{"formula": "K2PdSSe", "sg": "Cm, monoclinic", "xc": "r2SCAN meta-GGA", "formation energy from the elements [eV/atom]": -1.07}
{"formula": "RbK2H2F(110) surface", "sg": "I4/mmm, tetragonal", "case": "11.2 Å thick", "xc": "MS0", "calculated bandgap [eV]": 3.47}
{"formula": "Pt2CuGa(100) surface", "sg": "I4/mmm, tetragonal", "case": "9.9 Å thick", "xc": "DFT-LDA", "remark": "doubtful: it includes the strain energy of another functional's geometry", "specific surface energy [J/m^2]": 2.24}
{"formula": "Ti6GaSi", "sg": "P-6m2, hexagonal", "case": "arsenic incorporated on the silicon sublattice, site fraction 1/6", "xc": "DFT-LDA", "remark": "doubtful: it includes the strain energy of another functional's geometry", "substitution energy [eV]": -0.22}
{"formula": "Ge14SbSe20", "sg": "R-3, rhombohedral", "xc": "BEEF-vdW", "DOS within ~0.4 eV of E_F [states/eV per atom]": 0.470}
{"formula": "Mn", "sg": "Fm-3m, cubic", "xc": "PBEsol+DMFT", "largest long-lived d-shell local moment in the paramagnetic state [μB]": 0.588, "largest instantaneous d-electron local moment [μB]": 2.115}
{"formula": "VSn2(0001) surface", "sg": "P6222, hexagonal", "case": "9.7 Å thick", "xc": "r2SCAN meta-GGA", "DOS within ~0.2 eV of E_F [states/eV per atom]": 0.484, "degree of spin polarisation around E_F [%]": -46.59, "maximum atom-resolved spin moment [μB]": 2.707}
{"formula": "BeAl2SiN4", "sg": "I-42m, tetragonal", "case": "tin incorporated on the aluminum sublattice, site fraction 1/16", "xc": "r2SCAN meta-GGA", "substitution energy [eV]": 6.50}
{"formula": "K2PbSn2Se4(010) surface", "sg": "C2/m, monoclinic", "case": "8.3 Å thick", "xc": "HSE06 hybrid DFT", "calculated bandgap [eV]": 1.95}
{"formula": "HgZnSe2(110) surface", "sg": "I-42d, tetragonal", "case": "8.3 Å thick", "xc": "r2SCAN meta-GGA", "valence band maximum below the vacuum level [eV]": 5.79}
{"formula": "Y2MnAsO8", "sg": "I-4m2", "case": "(100) surface, 7.1 Å film", "xc": "GGA-PBEsol", "magnetic moment [μ_B/atom]": 0.17}
{"formula": "SrAu2Zn2", "sg": "I4/mmm, tetragonal", "case": "cadmium incorporated on the zinc sublattice, 25% Cd doping", "xc": "r2SCAN meta-GGA", "lattice parameter a [Å]": 4.304, "length of lattice vector c [Å]": 11.93, "average nearest-neighbor distance at the 4-coordinate dopant site [Å]": 2.762, "change in cell volume per atom [%]": 3.627}